Simulation summary

1. FeAg$_3$ (Fm$\bar{3}$m): EAM (force field) (remark: without LO-TO splitting) highest-frequency Γ mode without LO–TO splitting 178 cm^-1
2. stannite SnCdCu$_2$Se$_4$ (I$\bar{4}$2m), (001) in-plane biaxial strain of -2.4%, no out-of-plane cell relaxation: GGA-PBEsol (remark: without LO-TO splitting) highest-frequency Γ mode without LO–TO splitting 241 cm^-1
3. AlN, (10$\bar{1}$0) in-plane biaxial strain of +1%, no out-of-plane cell relaxation: B3LYP calculated minimum direct band gap 5.841 eV; vs experimental value: unstrained AlN (wurtzite, P63mc): band gap = 6.2 eV (300 K, direct)
4. HgLiB$_2$C$_2$ (P$\bar{3}$m1): PBE+D3(BJ) volume 10.2 Å³/atom
5. GeBi$_2$Te$_4$, nanosheet, +2% in-plane biaxial strain: GGA-PBE (remark: doubtful) valence band maximum below the vacuum level 5.37 eV
6. Sn$_2$GeC$_7$ (Imm2): DFT-LDA volume 11.0 Å³/atom
7. Zn5S4Se (R3m): Stillinger-Weber (force field) bulk modulus K 83 GPa
8. B1 LaS: GGA-PBEsol (remark: without LO-TO splitting) highest-frequency Γ mode without LO–TO splitting 268 cm^-1